Relaxed structures from a DFT study of CH3 adsorbed on Si-terminated MnP-type RhSi(011) (axes b < a < c) precovered with 10.1 F per nm²

They can include metastable forms and reference structures, such as a clean host or a free molecule. Learned potentials proposed many of the starting structures, and made any amorphous part.

A slab (CF16H3Rh48Si48), relaxed in rev-vdW-DF2 with the first 48 atoms held:
116
Lattice="13.2151 0 0 -5.5688 11.9845 0 0 0 22.5" pbc="T T F"
Si 12.645 1.027 6
Si 5.431 1.414 6
Si 7.949 4.023 6
Si 0.735 4.41 6
Si 3.253 7.019 6
Si 9.255 7.406 6
Si -1.443 10.016 6
Si 4.559 10.403 6
Rh 10.353 0.718 6.726
Rh 1.421 2.201 6.726
Rh 5.657 3.714 6.726
Rh 9.94 5.197 6.726
Rh 0.961 6.71 6.726
Rh 5.244 8.194 6.726
Rh -3.735 9.707 6.726
Rh 0.548 11.19 6.726
Rh 3.475 0.243 6.992
Rh 7.711 1.756 6.992
Rh -1.221 3.239 6.992
Rh 3.015 4.752 6.992
Rh 7.298 6.235 6.992
Rh -1.681 7.748 6.992
Rh 2.602 9.231 6.992
Rh 6.838 10.744 6.992
Si 3.701 2.543 7.718
Si 9.702 2.93 7.718
Si -0.995 5.539 7.718
Si 5.006 5.926 7.718
Si 7.524 8.535 7.718
Si 0.31 8.922 7.718
Si 2.828 11.531 7.718
Si -4.386 11.918 7.718
Si 0.161 2.173 8.795
Si 6.162 2.559 8.795
Si 8.68 5.169 8.795
Si 1.466 5.556 8.795
Si 3.984 8.165 8.795
Si -3.23 8.552 8.795
Si -0.712 11.161 8.795
Si 5.289 11.548 8.795
Rh 6.848 0.35 9.521
Rh 11.084 1.863 9.521
Rh 2.152 3.346 9.521
Rh 6.388 4.859 9.521
Rh -2.544 6.343 9.521
Rh 1.692 7.856 9.521
Rh 5.975 9.339 9.521
Rh -3.004 10.852 9.521
Rh 4.236 1.388 9.728
Rh 8.453 2.923 9.739
Rh -0.491 4.376 9.736
Rh 8.069 7.388 9.704
Rh -0.98 8.896 9.727
Rh 3.359 10.373 9.651
Rh 3.734 5.916 9.771
Rh 7.574 11.912 9.861
Si 5.769 7.119 10.38
Si 1.071 10.074 10.396
Si 9.139 0.663 10.453
Si 1.975 1.116 10.452
Si 4.424 3.709 10.541
Si 10.45 4.098 10.502
Si -0.261 6.699 10.513
Si 8.212 9.698 10.58
Si 0.82 3.492 11.623
Si 6.916 3.682 11.577
Si 9.446 6.332 11.634
Si 5.543 0.547 11.735
Si 11.775 0.618 11.726
Si 2.285 6.737 11.729
Si -2.497 9.74 11.684
Rh 3.294 0.055 12.112
Rh 7.688 1.478 12.137
Rh 11.744 2.967 12.101
Rh 7.058 6.054 12.094
Rh 2.842 4.451 12.195
Rh 2.414 9.123 12.169
Rh 4.578 7.399 12.301
Rh -1.741 7.525 12.263
Rh -0.185 10.129 12.317
Rh 0.764 1.293 12.366
Rh 9.098 4.037 12.393
Rh 8.802 8.453 12.421
Rh 6.512 10.128 12.396
Rh 0.324 5.764 12.503
Rh 4.164 11.719 12.532
Rh 5.022 2.834 12.582
Si 1.758 11.265 13.226
Si 6.652 7.916 13.445
Si 0.526 8.054 13.358
Si 4.422 9.491 13.394
Si 9.478 1.836 13.739
Si 5.846 4.824 13.744
F -4.117 11.546 13.982
F 11.006 2.371 14.195
Si 2.54 3.523 14.316
F 9.856 5.253 14.35
Si -2.122 6.349 14.257
Si 7.639 10.813 14.3
F 1.372 2.339 14.384
F -0.92 5.353 14.741
F 4.732 5.503 14.703
F 6.877 4.24 14.839
F 1.596 11.337 14.828
F 3.779 2.653 14.926
F 6.603 7.723 15.035
F 4.29 9.532 15.002
F 6.867 11.973 15.091
F 8.86 1.766 15.212
C 0.803 8.073 15.218
F 8.119 9.8 15.436
F 2.084 4.491 15.501
F -2.408 7.275 15.527
H 1.696 8.668 15.458
H 0.938 7.049 15.597
H -0.067 8.527 15.719

A slab (CF16H3Rh48Si48), relaxed in rev-vdW-DF2 with the first 48 atoms held:
116
Lattice="13.2151 0 0 -5.5688 11.9845 0 0 0 22.5" pbc="T T F"
Si 12.645 1.027 6
Si 5.431 1.414 6
Si 7.949 4.023 6
Si 0.735 4.41 6
Si 3.253 7.019 6
Si 9.255 7.406 6
Si -1.443 10.016 6
Si 4.559 10.403 6
Rh 10.353 0.718 6.726
Rh 1.421 2.201 6.726
Rh 5.657 3.714 6.726
Rh 9.94 5.197 6.726
Rh 0.961 6.71 6.726
Rh 5.244 8.194 6.726
Rh -3.735 9.707 6.726
Rh 0.548 11.19 6.726
Rh 3.475 0.243 6.992
Rh 7.711 1.756 6.992
Rh -1.221 3.239 6.992
Rh 3.015 4.752 6.992
Rh 7.298 6.235 6.992
Rh -1.681 7.748 6.992
Rh 2.602 9.231 6.992
Rh 6.838 10.744 6.992
Si 3.701 2.543 7.718
Si 9.702 2.93 7.718
Si -0.995 5.539 7.718
Si 5.006 5.926 7.718
Si 7.524 8.535 7.718
Si 0.31 8.922 7.718
Si 2.828 11.531 7.718
Si -4.386 11.918 7.718
Si 0.161 2.173 8.795
Si 6.162 2.559 8.795
Si 8.68 5.169 8.795
Si 1.466 5.556 8.795
Si 3.984 8.165 8.795
Si -3.23 8.552 8.795
Si -0.712 11.161 8.795
Si 5.289 11.548 8.795
Rh 6.848 0.35 9.521
Rh 11.084 1.863 9.521
Rh 2.152 3.346 9.521
Rh 6.388 4.859 9.521
Rh -2.544 6.343 9.521
Rh 1.692 7.856 9.521
Rh 5.975 9.339 9.521
Rh -3.004 10.852 9.521
Rh 4.238 1.389 9.73
Rh -0.483 4.374 9.734
Rh 8.059 7.385 9.711
Rh -0.982 8.892 9.724
Rh 3.359 10.372 9.653
Rh 8.452 2.925 9.755
Rh 3.733 5.908 9.771
Rh 7.57 11.91 9.862
Si 9.139 0.673 10.439
Si 5.748 7.136 10.409
Si 1.075 10.069 10.387
Si 1.975 1.113 10.454
Si 4.434 3.706 10.545
Si 10.471 4.094 10.469
Si -0.264 6.697 10.508
Si 8.201 9.698 10.588
Si 0.818 3.456 11.63
Si 6.94 3.656 11.58
Si 9.429 6.327 11.605
Si 5.548 0.53 11.735
Si 11.749 0.598 11.726
Si 2.276 6.698 11.723
Si -2.507 9.726 11.684
Rh 3.298 0.037 12.106
Rh 11.736 2.954 12.093
Rh 7.045 6.026 12.097
Rh 7.724 1.438 12.173
Rh 2.848 4.421 12.198
Rh 2.417 9.073 12.153
Rh 9.138 4.094 12.333
Rh -1.744 7.509 12.258
Rh -0.19 10.1 12.3
Rh 0.754 1.25 12.368
Rh 4.565 7.303 12.357
Rh 8.801 8.432 12.416
Rh 6.482 10.064 12.415
Rh 0.31 5.728 12.487
Rh 4.15 11.579 12.474
Rh 5.045 2.811 12.581
Si 1.743 11.197 13.21
Si 0.52 8.019 13.347
Si 4.403 9.392 13.432
Si 6.669 7.878 13.466
Si 5.879 4.778 13.765
Si 9.367 1.444 13.874
F -4.177 11.448 14.026
F 10.701 2.4 14.144
Si -2.133 6.326 14.242
Si 2.566 3.464 14.308
F 9.844 5.224 14.314
Si 7.518 10.859 14.32
F 1.408 2.266 14.367
F -0.938 5.321 14.73
F 6.936 4.183 14.833
F 4.782 5.436 14.757
F 1.561 11.239 14.811
F 12.36 0.171 14.937
F 3.808 2.598 14.921
F 4.271 9.428 15.04
F 6.671 7.665 15.054
C 0.793 8.026 15.208
F 8.922 1.263 15.391
F 2.096 4.417 15.5
F -2.433 7.235 15.522
H 1.673 8.635 15.458
H 0.95 6.999 15.573
F 7.807 9.942 15.589
H -0.087 8.452 15.714

A slab (CF16H3Rh48Si48), relaxed in rev-vdW-DF2 with the first 48 atoms held:
116
Lattice="13.2151 0 0 -5.5688 11.9845 0 0 0 22.5" pbc="T T F"
Si 12.645 1.027 6
Si 5.431 1.414 6
Si 7.949 4.023 6
Si 0.735 4.41 6
Si 3.253 7.019 6
Si 9.255 7.406 6
Si -1.443 10.016 6
Si 4.559 10.403 6
Rh 10.353 0.718 6.726
Rh 1.421 2.201 6.726
Rh 5.657 3.714 6.726
Rh 9.94 5.197 6.726
Rh 0.961 6.71 6.726
Rh 5.244 8.194 6.726
Rh -3.735 9.707 6.726
Rh 0.548 11.19 6.726
Rh 3.475 0.243 6.992
Rh 7.711 1.756 6.992
Rh -1.221 3.239 6.992
Rh 3.015 4.752 6.992
Rh 7.298 6.235 6.992
Rh -1.681 7.748 6.992
Rh 2.602 9.231 6.992
Rh 6.838 10.744 6.992
Si 3.701 2.543 7.718
Si 9.702 2.93 7.718
Si -0.995 5.539 7.718
Si 5.006 5.926 7.718
Si 7.524 8.535 7.718
Si 0.31 8.922 7.718
Si 2.828 11.531 7.718
Si -4.386 11.918 7.718
Si 0.161 2.173 8.795
Si 6.162 2.559 8.795
Si 8.68 5.169 8.795
Si 1.466 5.556 8.795
Si 3.984 8.165 8.795
Si -3.23 8.552 8.795
Si -0.712 11.161 8.795
Si 5.289 11.548 8.795
Rh 6.848 0.35 9.521
Rh 11.084 1.863 9.521
Rh 2.152 3.346 9.521
Rh 6.388 4.859 9.521
Rh -2.544 6.343 9.521
Rh 1.692 7.856 9.521
Rh 5.975 9.339 9.521
Rh -3.004 10.852 9.521
Rh 4.216 1.369 9.737
Rh 3.737 5.915 9.744
Rh 8.05 7.373 9.708
Rh -0.964 8.898 9.739
Rh 3.355 10.376 9.732
Rh 8.448 2.942 9.763
Rh -0.47 4.377 9.762
Rh 7.581 11.922 9.78
Si 9.13 0.719 10.475
Si 1.952 1.11 10.527
Si 4.407 3.71 10.466
Si 10.461 4.096 10.508
Si -0.263 6.7 10.485
Si 5.748 7.081 10.468
Si 8.237 9.7 10.498
Si 1.062 10.06 10.487
Si 5.576 0.436 11.621
Si 11.743 0.776 11.645
Si 9.43 6.365 11.631
Si 4.722 9.464 11.64
Si -2.42 9.722 11.611
Si 0.889 3.415 11.669
Si 6.88 3.704 11.663
Si 2.267 6.778 11.686
Rh 11.789 3.063 12.148
Rh 7.091 6.098 12.127
Rh 7.664 1.459 12.198
Rh -1.765 7.498 12.244
Rh 2.403 9.067 12.187
Rh 6.737 10.483 12.189
Rh 3.22 0.01 12.263
Rh 2.917 4.566 12.27
Rh 4.949 2.633 12.403
Rh 9.091 4.037 12.4
Rh 8.773 8.597 12.441
Rh 4.22 11.775 12.441
Rh 0.75 1.223 12.451
Rh 0.335 5.734 12.462
Rh 4.574 7.193 12.453
Rh -0.146 10.156 12.455
Si 5.16 4.929 13.245
Si 0.458 7.992 13.317
Si 6.614 8.062 13.624
Si 1.562 11.497 13.614
Si 9.534 1.886 13.712
Si -3.796 10.573 13.653
C 3.526 0.75 14.212
H 4.218 1.627 14.166
F 11.072 2.383 14.207
Si -2.167 6.325 14.25
F 9.784 5.236 14.304
F 6.132 9.535 14.275
F 2.753 10.673 14.414
F -4.949 11.504 14.384
Si 2.277 4.17 14.51
H 2.604 1.09 14.701
F 1.006 3.176 14.699
F -0.993 5.297 14.702
H 4.03 0.004 14.836
F 5.51 4.931 14.813
F 6.361 0.107 14.9
F 0.595 8.02 14.918
F -3.004 10.039 14.946
F 7.075 7.397 15.017
F 8.915 1.81 15.191
F 1.887 5.518 15.278
F 3.357 3.473 15.464
F -2.468 7.221 15.525

A slab (CF16H3Rh48Si48), relaxed in rev-vdW-DF2 with the first 48 atoms held:
116
Lattice="13.2151 0 0 -5.5688 11.9845 0 0 0 22.5" pbc="T T F"
Si 12.645 1.027 6
Si 5.431 1.414 6
Si 7.949 4.023 6
Si 0.735 4.41 6
Si 3.253 7.019 6
Si 9.255 7.406 6
Si -1.443 10.016 6
Si 4.559 10.403 6
Rh 10.353 0.718 6.726
Rh 1.421 2.201 6.726
Rh 5.657 3.714 6.726
Rh 9.94 5.197 6.726
Rh 0.961 6.71 6.726
Rh 5.244 8.194 6.726
Rh -3.735 9.707 6.726
Rh 0.548 11.19 6.726
Rh 3.475 0.243 6.992
Rh 7.711 1.756 6.992
Rh -1.221 3.239 6.992
Rh 3.015 4.752 6.992
Rh 7.298 6.235 6.992
Rh -1.681 7.748 6.992
Rh 2.602 9.231 6.992
Rh 6.838 10.744 6.992
Si 3.701 2.543 7.718
Si 9.702 2.93 7.718
Si -0.995 5.539 7.718
Si 5.006 5.926 7.718
Si 7.524 8.535 7.718
Si 0.31 8.922 7.718
Si 2.828 11.531 7.718
Si -4.386 11.918 7.718
Si 0.161 2.173 8.795
Si 6.162 2.559 8.795
Si 8.68 5.169 8.795
Si 1.466 5.556 8.795
Si 3.984 8.165 8.795
Si -3.23 8.552 8.795
Si -0.712 11.161 8.795
Si 5.289 11.548 8.795
Rh 6.848 0.35 9.521
Rh 11.084 1.863 9.521
Rh 2.152 3.346 9.521
Rh 6.388 4.859 9.521
Rh -2.544 6.343 9.521
Rh 1.692 7.856 9.521
Rh 5.975 9.339 9.521
Rh -3.004 10.852 9.521
Rh 8.052 7.371 9.706
Rh -0.964 8.9 9.739
Rh 3.357 10.373 9.736
Rh 4.215 1.377 9.753
Rh 8.452 2.933 9.761
Rh -0.479 4.375 9.758
Rh 3.729 5.9 9.752
Rh 7.579 11.923 9.753
Si 9.133 0.706 10.474
Si 1.94 1.109 10.527
Si 4.416 3.715 10.521
Si 10.453 4.1 10.514
Si -0.262 6.696 10.493
Si 5.749 7.077 10.452
Si 8.239 9.694 10.485
Si 1.062 10.073 10.485
Si 5.546 0.523 11.65
Si 11.712 0.765 11.642
Si 6.906 3.714 11.602
Si 9.436 6.349 11.641
Si -2.412 9.744 11.614
Si 0.843 3.399 11.652
Si 2.271 6.723 11.699
Si 4.72 9.412 11.69
Rh 7.675 1.46 12.199
Rh 11.767 3.052 12.153
Rh 2.803 4.445 12.212
Rh 7.102 6.116 12.165
Rh -1.761 7.513 12.245
Rh 2.366 9.031 12.175
Rh 6.767 10.441 12.203
Rh 3.204 0.024 12.284
Rh 0.715 1.194 12.444
Rh 9.089 4.035 12.406
Rh 4.567 7.186 12.401
Rh 8.818 8.595 12.433
Rh -0.147 10.192 12.447
Rh 4.219 11.739 12.443
Rh 5.003 2.788 12.528
Rh 0.319 5.748 12.483
Si 0.439 8.013 13.318
Si 6.589 8.215 13.305
Si 1.526 11.527 13.624
Si 9.521 1.83 13.733
Si 5.77 4.82 13.717
Si -3.845 10.595 13.652
H 4.161 1.562 14.216
F 11.042 2.398 14.204
C 3.49 0.677 14.271
F 9.796 5.263 14.334
Si -2.152 6.333 14.253
F 2.721 10.663 14.376
F -5.013 11.491 14.41
Si 2.317 4.118 14.496
F 4.723 5.724 14.595
F 1.117 3.047 14.743
F -0.979 5.279 14.665
H 2.57 0.988 14.782
F 6.358 0.128 14.931
F 6.716 4.241 14.887
F 0.582 8.033 14.919
F 6.437 8.382 14.898
F -3.072 10.027 14.943
H -1.552 11.904 14.861
F 8.945 1.685 15.222
F 1.853 5.436 15.274
F 3.487 3.495 15.407
F -2.402 7.223 15.544

A slab (CF16H3Rh48Si48), relaxed in rev-vdW-DF2 with the first 48 atoms held:
116
Lattice="13.2151 0 0 -5.5688 11.9845 0 0 0 22.5" pbc="T T F"
Si 12.645 1.027 6
Si 5.431 1.414 6
Si 7.949 4.023 6
Si 0.735 4.41 6
Si 3.253 7.019 6
Si 9.255 7.406 6
Si -1.443 10.016 6
Si 4.559 10.403 6
Rh 10.353 0.718 6.726
Rh 1.421 2.201 6.726
Rh 5.657 3.714 6.726
Rh 9.94 5.197 6.726
Rh 0.961 6.71 6.726
Rh 5.244 8.194 6.726
Rh -3.735 9.707 6.726
Rh 0.548 11.19 6.726
Rh 3.475 0.243 6.992
Rh 7.711 1.756 6.992
Rh -1.221 3.239 6.992
Rh 3.015 4.752 6.992
Rh 7.298 6.235 6.992
Rh -1.681 7.748 6.992
Rh 2.602 9.231 6.992
Rh 6.838 10.744 6.992
Si 3.701 2.543 7.718
Si 9.702 2.93 7.718
Si -0.995 5.539 7.718
Si 5.006 5.926 7.718
Si 7.524 8.535 7.718
Si 0.31 8.922 7.718
Si 2.828 11.531 7.718
Si -4.386 11.918 7.718
Si 0.161 2.173 8.795
Si 6.162 2.559 8.795
Si 8.68 5.169 8.795
Si 1.466 5.556 8.795
Si 3.984 8.165 8.795
Si -3.23 8.552 8.795
Si -0.712 11.161 8.795
Si 5.289 11.548 8.795
Rh 6.848 0.35 9.521
Rh 11.084 1.863 9.521
Rh 2.152 3.346 9.521
Rh 6.388 4.859 9.521
Rh -2.544 6.343 9.521
Rh 1.692 7.856 9.521
Rh 5.975 9.339 9.521
Rh -3.004 10.852 9.521
Rh 4.236 1.388 9.728
Rh 8.453 2.923 9.739
Rh -0.491 4.376 9.736
Rh 8.069 7.388 9.704
Rh -0.98 8.896 9.727
Rh 3.359 10.373 9.651
Rh 3.734 5.916 9.771
Rh 7.574 11.912 9.86
Si 5.77 7.119 10.379
Si 1.071 10.074 10.396
Si 9.139 0.663 10.453
Si 1.975 1.116 10.452
Si 4.424 3.709 10.541
Si 10.45 4.098 10.502
Si -0.261 6.699 10.513
Si 8.212 9.698 10.58
Si 0.82 3.492 11.623
Si 6.916 3.682 11.578
Si 9.446 6.332 11.634
Si 5.543 0.547 11.735
Si 11.775 0.618 11.725
Si 2.285 6.737 11.73
Si -2.497 9.74 11.684
Rh 3.294 0.054 12.112
Rh 7.688 1.478 12.137
Rh 11.744 2.967 12.101
Rh 7.058 6.054 12.094
Rh 2.841 4.451 12.195
Rh 2.414 9.123 12.168
Rh 4.578 7.4 12.3
Rh -1.741 7.525 12.263
Rh -0.185 10.129 12.317
Rh 0.764 1.292 12.366
Rh 9.098 4.037 12.394
Rh 8.803 8.453 12.421
Rh 6.512 10.129 12.397
Rh 0.324 5.764 12.503
Rh 4.164 11.719 12.532
Rh 5.022 2.834 12.582
Si 1.758 11.265 13.226
Si 6.653 7.916 13.445
Si 0.526 8.054 13.358
Si 4.422 9.491 13.394
Si 9.478 1.837 13.738
Si 5.845 4.824 13.743
F -4.118 11.546 13.984
F 11.007 2.37 14.195
Si 2.54 3.522 14.316
Si -2.123 6.349 14.257
Si 7.636 10.815 14.301
F 1.371 2.339 14.384
F 9.855 5.254 14.351
F -0.921 5.35 14.739
F 4.732 5.503 14.703
F 6.877 4.241 14.839
F 1.596 11.337 14.828
F 3.779 2.652 14.926
F 6.603 7.722 15.035
F 4.29 9.531 15.002
F 6.864 11.978 15.088
F 8.86 1.768 15.211
C 0.804 8.072 15.218
F 8.112 9.803 15.44
F 2.084 4.49 15.501
F -2.405 7.275 15.528
H 1.701 8.661 15.457
H 0.934 7.047 15.597
H -0.063 8.53 15.719

A slab (F16Rh48Si48), relaxed in rev-vdW-DF2 with the first 48 atoms held:
112
Lattice="13.2151 0 0 -5.5688 11.9845 0 0 0 22.5" pbc="T T F"
Si 12.645 1.027 6
Si 5.431 1.414 6
Si 7.949 4.023 6
Si 0.735 4.41 6
Si 3.253 7.019 6
Si 9.255 7.406 6
Si -1.443 10.016 6
Si 4.559 10.403 6
Rh 10.353 0.718 6.726
Rh 1.421 2.201 6.726
Rh 5.657 3.714 6.726
Rh 9.94 5.197 6.726
Rh 0.961 6.71 6.726
Rh 5.244 8.194 6.726
Rh -3.735 9.707 6.726
Rh 0.548 11.19 6.726
Rh 3.475 0.243 6.992
Rh 7.711 1.756 6.992
Rh -1.221 3.239 6.992
Rh 3.015 4.752 6.992
Rh 7.298 6.235 6.992
Rh -1.681 7.748 6.992
Rh 2.602 9.231 6.992
Rh 6.838 10.744 6.992
Si 3.701 2.543 7.718
Si 9.702 2.93 7.718
Si -0.995 5.539 7.718
Si 5.006 5.926 7.718
Si 7.524 8.535 7.718
Si 0.31 8.922 7.718
Si 2.828 11.531 7.718
Si -4.386 11.918 7.718
Si 0.161 2.173 8.795
Si 6.162 2.559 8.795
Si 8.68 5.169 8.795
Si 1.466 5.556 8.795
Si 3.984 8.165 8.795
Si -3.23 8.552 8.795
Si -0.712 11.161 8.795
Si 5.289 11.548 8.795
Rh 6.848 0.35 9.521
Rh 11.084 1.863 9.521
Rh 2.152 3.346 9.521
Rh 6.388 4.859 9.521
Rh -2.544 6.343 9.521
Rh 1.692 7.856 9.521
Rh 5.975 9.339 9.521
Rh -3.004 10.852 9.521
Rh 4.234 1.389 9.728
Rh 8.439 2.903 9.699
Rh 8.085 7.39 9.713
Rh -0.972 8.916 9.707
Rh 3.354 10.371 9.667
Rh -0.494 4.373 9.76
Rh 3.737 5.909 9.779
Rh 7.571 11.905 9.849
Si 9.136 0.666 10.443
Si 1.969 1.113 10.446
Si -0.272 6.697 10.446
Si 5.789 7.109 10.361
Si 1.072 10.085 10.417
Si 4.432 3.702 10.547
Si 10.423 4.094 10.514
Si 8.202 9.696 10.589
Si 0.814 3.431 11.622
Si 6.933 3.701 11.571
Si 5.548 0.573 11.722
Si 11.744 0.631 11.698
Si 9.458 6.299 11.709
Si 2.358 6.692 11.717
Si -2.515 9.804 11.671
Rh 3.289 0.093 12.127
Rh 7.693 1.5 12.13
Rh 11.732 2.974 12.116
Rh 7.062 6.069 12.106
Rh 2.829 4.408 12.19
Rh -1.786 7.597 12.161
Rh 2.376 9.122 12.228
Rh 4.598 7.465 12.267
Rh -0.197 10.177 12.35
Rh 0.74 1.231 12.355
Rh 9.091 4.032 12.413
Rh 0.317 5.735 12.447
Rh 8.806 8.481 12.436
Rh 6.504 10.153 12.41
Rh 4.147 11.72 12.53
Rh 5.044 2.844 12.591
Si 0.461 7.998 12.979
Si 1.757 11.307 13.24
Si 4.426 9.517 13.421
Si 6.66 7.935 13.454
Si 9.466 1.827 13.744
Si 5.899 4.822 13.763
F -4.071 11.357 14.073
F 10.977 2.418 14.185
F 1.48 2.194 14.338
Si 2.583 3.445 14.306
Si 7.576 10.895 14.328
Si -2.211 7.016 14.376
F -2.288 5.431 14.666
F 4.761 5.485 14.698
F 1.58 11.38 14.835
F 12.505 0.273 14.894
F 6.932 4.247 14.86
F 3.848 2.643 14.951
F 9.613 7.598 14.955
F 6.594 7.719 15.036
F 4.304 9.546 15.024
F 8.865 1.739 15.222
F -1.105 7.563 15.412
F 2.039 4.384 15.474
F 7.728 9.986 15.622
